Calculated properties

* gallium arsenide in F-43m, #216, interstitial Cu at the antiphase boundary on (110), after sliding sideways from the ideal structure, charge +1, relative to its lowest site in the bulk: r2SCAN (VASP) (remark: not checked against measurements) site energy (3.0 Å from the fault's middle, beside 3 As and 3 Ga) 0.034 eV, site energy (3.8 Å from the fault's middle, beside 3 As and 3 Ga) 0.045 eV, site energy (4.1 Å from the fault's middle, beside 3 As and 3 Ga) -0.022 eV, site energy (5.0 Å from the fault's middle, beside 4 As) -0.028 eV, site energy (5.0 Å from the fault's middle, beside 3 As and 3 Ga) -0.010 eV, site energy (7.0 Å from the fault's middle, beside 4 As) 0.005 eV
* germanium in Fd-3m, #227, N on Ge's site at the extrinsic stacking fault on (111), charge 0, with its carrier, as in a heavily doped crystal, relative to its site in the bulk: PBEsol on rescaled r2SCAN geometries (VASP) (remark: not checked against measurements) site energy (1.2 Å from the fault's middle, in cubic stacking) -0.027 eV, site energy (2.0 Å from the fault's middle, in hexagonal stacking) -0.028 eV, site energy (5.3 Å from the fault's middle, in cubic stacking) -0.050 eV
* Si in Fd-3m, Ga on Si's site at the extrinsic stacking fault on (111), charge 0, with its carrier, as in a heavily doped crystal, relative to its site in the bulk: HSE06 on r2SCAN geometries (VASP) (remark: not checked against measurements; the cell has little or no gap) site energy (1.2 Å from the fault's middle, in cubic stacking) -0.077 eV, site energy (2.0 Å from the fault's middle, in hexagonal stacking) -0.094 eV
* aluminum in Fm-3m, #225, Ti on Al's site at the intrinsic stacking fault on (111), relative to its site in the bulk: RPBE on rescaled r2SCAN geometries (VASP) (remark: not checked against measurements; the reference site may not be converged) site energy (1.2 Å from the fault's middle, in hexagonal stacking) -0.049 eV, site energy (3.5 Å from the fault's middle, in cubic stacking) -0.005 eV
* silicon carbide in P6_3mc, #186, Zr on Si's site at the double Shockley stacking fault (6,2) on (0001), 4H polytype, Zhdanov numbers counted towards the Si face, charge 0, relative to its cubic site in the bulk: PBEsol on rescaled r2SCAN geometries (VASP) (remark: not checked against measurements) site energy (0.9 Å from the fault's middle towards the anion face, in cubic stacking) 0.169 eV, site energy (1.6 Å from the fault's middle towards the cation face, in cubic stacking) 0.168 eV, site energy (4.1 Å from the fault's middle towards the cation face, in cubic stacking) 0.164 eV
* gallium phosphide in F-43m, #216, Tl on Ga's site at the coherent twin boundary on (111), a rotation twin, charge 0, relative to its site in the bulk: PBEsol on rescaled r2SCAN geometries (VASP) (remark: not checked against measurements) site energy (1.2 Å from the fault's middle towards the anion face, in hexagonal stacking) -0.030 eV, site energy (2.0 Å from the fault's middle towards the cation face, in cubic stacking) -0.001 eV
* indium phosphide in F-43m, #216, As on P's site at the coherent twin boundary on (111), a rotation twin, charge 0, relative to its site in the bulk: HSE06 on r2SCAN geometries (VASP) (remark: not checked against measurements) site energy (1.3 Å from the fault's middle towards the cation face, in hexagonal stacking) 0.000 eV, site energy (2.1 Å from the fault's middle towards the anion face, in cubic stacking) 0.001 eV